According to GFN1-xTB (tight binding), 4H-carborundum in P63mc (P63mc (form 1) before relaxation) has a ΔE (vs. R3m phase) of 2.34 meV atom⁻¹.